Computed values

SiMe3(NHSiMe3) adsorbed on bare Mo(110) (molecular adsorption, coverage 0.89 nm⁻²) was studied in r²SCAN+rVV10, where its adsorption-induced deformation energy of the surface equals 0.18 eV, its ΔE_def of the adsorbate equals 0.45 eV, its interaction term of the adsorption energy, with adsorbate and surface in their deformed geometries equals -1.70 eV and its nonlocal vdW term of the adsorption energy equals -0.83 eV. gaseous ZrF4 (name: zirconium tetrafluoride) was studied in PBE0-D3(BJ)//ωB97X-D3(BJ) (remark: not checked against measurements), where its adiabatic IE equals 13.65 eV, its adiabatic electron affinity Eea equals 0.55 eV and its VDE (anion) equals 1.89 eV.